Simulation summary

formula & system & theory & remark & result \\
\hline
F$_{2}$(ads) on a-SiO$_{2}$, Si-CH$_{3}$ site density 4.1 /nm² & coverage 0.69 per nm², reacted: split into F (on Si) and CH3F (with CH3 from the surface, unbound), 1 F-F bond opened & ωB97M-V//r2SCAN+rVV10 & not checked against measurements; one small patch, and a learned potential made the glass; other products may be lower & ΔE$_{ads}$, reactive, from the gas phase (exothermic < 0) -6.50 eV \\
NHI⁺ + H + 2e⁻ channel in electron ionization of gaseous NH$_{2}$I & - & r2SCAN-D4//ωB97X-D3(BJ) & not checked against measurements; a ground state's spin is unsure & thermochemical threshold E$_{th}$(0 K) 13.28 eV \\